1. reaction of water with Si(OH)3–CH2SiH3 (model compound for SiC or SiCO) that cleaves the Si–C linkage in aqueous solution, 3 further explicit waters, in pure water, an alternative to the lowest path found, dissociative path: ωB97M-V/C-PCM//B3LYP-D4 (remark: this method missed its lab check) Gibbs energy barrier at 25 °C (largest rise from the reactants or any minimum reached first) 206.4 kJ/mol
2. a free-standing (100) film of 3 cation layers cut from tetragonal (P42/nmc) ZrO2, indexed on a 3.6 × 3.6 × 5.2 Å cell, bare: r²SCAN+rVV10 (remark: not checked against measurements; the film left that phase as it relaxed, and what it became depends on the search) effective coordination number in cation layer 1 (counted from the face with the higher vacuum level) 4.5, effective coordination number in cation layer 2 (counted from the face with the higher vacuum level) 5.1, effective coordination number in cation layer 3 (counted from the face with the higher vacuum level) 4.4
3. surface decomposition of Al(CH3)3F* to Al(CH3)3* + F* on the Al termination of Al3Ti(110): rev-vdW-DF2 Al-F distance in the transition state (breaking bond) 2.42 Å, magnitude of the transition state's imaginary frequency (rigid slab) 197 cm-1, net Bader charge on the adsorbate in the transition state -1.10 e, zero-point correction to the forward barrier 0.00 eV
4. isolated Mo adatom on Cu(100) whose top layer contains Zn at a fraction of 1/4: transition-state theory on RPBE with r²SCAN+rVV10's prefactor (remark: not checked against measurements; the added element's arrangement is assumed; the prefactor is assumed, and may be tenfold off) rate per path of exchange with a surface atom (25 °C) 3100 s⁻¹, rate per path of exchange with a surface atom (100 °C) 200000 s⁻¹, rate per path of exchange with a surface atom (250 °C) 2.2e+07 s⁻¹, rate per path of exchange with a surface atom (400 °C) 2.9e+08 s⁻¹
5. SiH3N(CH3)2 adsorbate on Ni-terminated δ-Ni2Si(100) (lattice axes b < a < c): optB88-vdW//rev-vdW-DF2 (remark: the same calculation in rev-vdW-DF2 missed its lab check; some starts fell apart, so it may be short-lived) adsorption energy (negative if bound) -2.16 eV, formation energy (against CH4(g), NH3(g), SiH4(g) and H2(g)) -0.58 eV
6. amorphous HfO2 with 6.7 OH per 100 Å² of surface, reaction O-H* + HfCp(NMe2)3 → O-Hf(C5H5)(NMe2)2* + HNMe2 (HfCp(NMe2)3 = (cyclopentadienyl)tris(dimethylamido)hafnium) at a full inhibitor layer of (dimethylamino)trimethylsilane (bound by SiMe3(NMe2) + H* → SiC3H9* + C2H7N; 2.5 per nm²), less one molecule per cell,, 1.19 nm² cell, gas at 10 Pa: transition-state theory on r²SCAN+rVV10 (remark: not checked against measurements; one patch of a glass that a learned potential made; with estimated vibrations) log10 of the net rate per site in s⁻¹, ignoring competing reactions (150 °C) -3.4, log10 of the net rate per site in s⁻¹, ignoring competing reactions (250 °C) -4.2, log10 of the net rate per site in s⁻¹, ignoring competing reactions (350 °C) -4.7
7. single H trapped at an O vacancy in amorphous In–Zn–O with an In:Zn cation ratio of 1:3: hybrid DFT (HSE06) (remark: a learned potential made the glass; not checked against measurements) standard deviation over sites of the reaction energy per H of filling the vacancy from H2 gas (charge 0 when empty and +1 when filled, Fermi level at the conduction band minimum) 0.28 eV, standard deviation over sites of the reaction energy per H of filling the vacancy from H2 gas (charge +2 when empty and +1 when filled, Fermi level at the conduction band minimum) 0.39 eV
8. amorphous multicomponent oxide with In, Ga and Zn cations in a mole ratio of 3:1:1, O atom (neighbours In at 2.05 Å (which has 5 O), In at 2.25 Å (5 O), In at 2.27 Å (5 O), In at 2.32 Å (6 O)), defect-free, quenched sample 1, 1 eV broadening, energy scale calibrated to ZnO's measured peak: r²SCAN with half a core hole (remark: not checked against measurements; a learned potential made the glass) peak cross-section of the O K-edge absorption (1st of 3 peaks) 1.28 Mb, peak cross-section of the O K-edge absorption (2nd of 3 peaks) 1.05 Mb, peak cross-section of the O K-edge absorption (3rd of 3 peaks) 0.47 Mb
9. a-Si3N4 with an areal density of 4.3 per nm² for NH2 and 4.3 per nm² for NH, reaction N-H* + Ru(EtCp)2 → N-Ru(EtCp)* + EtCpH (Ru(EtCp)2 = bis(ethylcyclopentadienyl)ruthenium) at a full inhibitor layer of acetic acid (bound by AcOH + NH2* → C2H3O2* + NH3; 4.3 per nm²), 1.16 nm² cell, gas at 10 Pa: transition-state theory on optB88-vdW//r²SCAN+rVV10 (remark: not checked against measurements; a spectator ligand has slipped on or left its metal; its edge-sharing tetrahedra may be unusually reactive; one patch of a glass that a learned potential made; the slab has a lower form; with estimated vibrations) Arrhenius activation energy of the reaction from the adsorbed state (250 °C) 2.75 eV, log10 of the rate constant of the reaction from the adsorbed state in s⁻¹ (250 °C) -13.5, log10 of the reverse rate constant in s⁻¹ (250 °C) 6.8, log10 of the reaction probability per collision (250 °C) -22.8
10. alpha-Al2O3, O self-interstitial, net spin 2 μB at charge +2 and 1 μB at charge +1: DFT (r2SCAN) (remark: the same atoms are lower as another defect; the spin is unsure; one charge would lose its carrier to a band; from an extrapolated curve; such values missed their lab check) relaxation energy (charge +2, from the geometry of charge +1) 0.84 eV, Huang Rhys factor (charge +2, from the geometry of charge +1) 14
11. 5-fold site on the GaF3(01-12) surface, reaction Ga* + 3 F* + 3 CH4(g) → Ga vacancy + Ga(CH3)3(g) + 3 HF(g) at a top Ga atom (originally bonded to 5 F), 2.01 nm² cell: RPBE//r²SCAN+rVV10 (remark: r2SCAN+rVV10 missed its lab check on which materials etch) overall reaction energy per atom removed 5.15 eV
12. low-density amorphous InGaZnO4 (5.53 g/cm³) with an O vacancy, 168-atom sample no. 1, Fermi level at the conduction band minimum, against ½O2: DD-PBE0 (remark: a learned potential made the glass; not checked against measurements) lowest formation energy plus long-range migration barrier (charge +2) 4.95 eV
13. the gas-phase addition WO2Cl2 + HCl → WO(OH)Cl3: ωB97M-V//ωB97X-D3(BJ) (remark: not checked against measurements) reaction enthalpy at 298 K -34.7 kJ/mol, Gibbs energy of reaction at 100 °C and 1 bar 16.6 kJ/mol, Gibbs energy of reaction at 200 °C and 1 bar 30.7 kJ/mol, Gibbs energy of reaction at 300 °C and 1 bar 44.8 kJ/mol, Gibbs energy of reaction at 400 °C and 1 bar 58.7 kJ/mol
14. CF3C(O)CC(CF3)O* → CF2C(O)CC(CF3)O* + F* on Rh(211): rev-vdW-DF2 (remark: this method missed its lab check) activation barrier from the adsorbed reactant 0.84 eV
15. 4H-SiC [P63mc], interstitial N, 4H polytype, charge +2, spin 1/2, about Cs symmetry: PBEsol on HSE06 geometries net spin on all the C atoms 0.42 electrons, net spin on all the N atoms 0.39 electrons, net spin on all the Si atoms 0.19 electrons
16. methylated amorphous SiO2 with 2.8 Si-CH3/nm² and 1.4 OH/nm² (model of SiOCH), (1,3-cyclohexadiene)(p-cymene)ruthenium adsorbed on a full inhibitor layer of bis(dimethylamino)dimethylsilane (bound by SiMe2(NMe2)2 + H* → SiC4H12N* + C2H7N; 0.7 per nm²), 1.45 nm² cell, gas at 10 Pa: transition-state theory on rev-vdW-DF2//r²SCAN+rVV10 (remark: not checked against measurements; one patch of a glass that a learned potential made; the slab may have a lower form; with estimated vibrations) log10 of the equilibrium fractional coverage by the intact molecule, ignoring reactions (250 °C) -8.5
17. Ge-doped anatase TiO2 (1 Ge replacing Ti per 8 f.u.), stress-free, space group P-42m: r²SCAN+rVV10 (remark: not checked against measurements) effective coordination number of Ge 6, largest displacement of Ge from its ideal site 0.00 Å, largest displacement of O from its ideal site 0.08 Å
18. gas-phase reaction SiH4 + NH3 → SiH3(NH2) + H2: ωB97M(2)//PBE0-D3(BJ) reaction enthalpy at 298 K -29.1 kJ/mol
19. added Si atom in a-Ti47N33O20, relaxed from the largest voids, mean over sites: PBEsol on r²SCAN geometries (remark: not checked against measurements; a learned potential made the glass) solution energy (against bulk Si) 0.65 eV
20. wurtzite GaN [P6_3mc, No. 186], Co interstitial, charge +2, spin 3/2, about C3v symmetry, nucleus: Ga with 4 N at 1.94 to 1.98 Å, 3.82 Å from the atom with the most spin, mean of 3 alike: DD-PBE0 on HSE06 geometries (remark: the isotropic part lacks core polarization) isotropic ⁶⁹Ga hyperfine coupling a -0.79 MHz, axial ⁶⁹Ga hyperfine coupling b (A∥ = a + 2b) 0.46 MHz
21. excess oxygen atom in a-WSi2, in one cell, at the highest saddle of the easiest endless path, with nearby atoms Si 1.76, Si 1.92, W 2.42, W 2.47, W 2.66 Å away, without zero-point energy: DFT (r2SCAN) (remark: not checked against measurements; for H in metallic glasses such barriers are mostly above the measured ones; a learned potential made the glass) activation energy of permeation (per atom, from triplet O2 gas) -0.33 eV, activation energy of diffusion 3.06 eV
22. polar orthorhombic (Pca21) ZrO2 with Cr on 18.8% of the cation sites and compensating vacancies on 4.69% of the O sites, stress-free, one quasi-random Zr26Cr6O61 cell, single domain, axis 1 the long one and 3 along the polarization as counted from fluorite: DFT (PBEsol) (remark: not checked against measurements) elastic constant C44 70 GPa, elastic constant C55 44 GPa, elastic constant C66 76 GPa
23. aqueous cleavage of the Si-O bond of Si(OSi(OH)3)2(OH)-OSi(OH)3 (a cluster model of SiO2) by water, 3 further explicit waters, in pure water, associative path: PBE0-D3(BJ)/SMD//B3LYP-D4 (remark: this method missed its lab check; the change with temperature is unreliable) log10 of the Eyring rate per bond in s⁻¹ (80 °C, in pure water) -0.8, log10 of the Eyring rate per bond in s⁻¹ (160 °C, in pure water) -0.2
24. gas-phase dissociation AlMe(OH) → AlMe + OH: ωB97M-V//ωB97X-D3(BJ) (remark: not checked against measurements) bond dissociation energy at 0 K 3.83 eV
25. gas-phase reaction BH2OH → BH2O + H: rev-vdW-DF2//PBE0-D3(BJ) (remark: not checked against measurements) reaction enthalpy at 298 K 393.9 kJ/mol
26. an extra Ge atom in hydrogenated amorphous silicon nitride (SiN:H) with 20% H, charge 0, mean over cells' lowest sites: DD-PBE0 on r²SCAN geometries (remark: not checked against measurements; the glass is a bond-switching model; the guest binds to a flaw of the glass in some cells) solution energy (against a free Ge atom) -2.20 eV
27. gas-phase reaction [InH]2 → 2 InH: CCSD(T)//PBE0-D3(BJ) (remark: not checked against measurements) dissociation enthalpy at 298 K 111.9 kJ/mol
28. ScAl2 [Fd-3m, No. 227], Sc-on-Al antisite: r²SCAN + dilute-defect thermodynamics with r²SCAN vibrations (remark: not checked against measurements) log10 of the equilibrium concentration per lattice site at 400 °C (stoichiometric crystal) -10.9, log10 of the equilibrium concentration per lattice site at 400 °C (0.2 at.% excess Al) -19.0, log10 of the equilibrium concentration per lattice site at 400 °C (0.2 at.% excess Sc) -2.7
29. wurtzite AlN with Ca on 4.17% of the cation sites and Sn on 4.17% of the cation sites, stress-free, one quasi-random Al44Ca2Sn2N48 cell: DFT-LDA (remark: not checked against measurements) lattice constant a 3.130 Å, lattice constant c 4.998 Å
30. CH2C* → CHC* + H* on Ir(211): rev-vdW-DF2 C-H distance in the transition state (breaking bond) 1.44 Å, magnitude of the transition state's imaginary frequency (rigid slab) 715 cm-1, net Bader charge on the adsorbate in the transition state -0.46 e, zero-point correction to the forward barrier -0.14 eV
31. surface reaction Pt(CH3)2(CO)2* → Pt(CH2)(CH3)(CO)2* + H* on the Si-terminated PtSi(011) surface (axes b < a < c): optB88-vdW//rev-vdW-DF2 (remark: this method puts whole depositions too far uphill) reaction energy (each species adsorbed separately) -0.81 eV
32. H-terminated Si0.5Ge0.5(100)-(2×1) (one H per dimer atom), O atom (in O2; bonded to O, and to Si of the surface) of reacted O3 (split into O (on Si) and O2 (on Ge and Si)), coverage 0.82 per nm²: r²SCAN on r²SCAN+rVV10 geometries (remark: one random arrangement of the alloy; other products may be lower; less sure, as electrons probably drifted into a level that the hole pulls down) Bader charge of O (with the core hole, counting its charge) -0.52 e, adsorbate's gain of Bader electrons with the core hole (which overstates the charge transfer) 0.43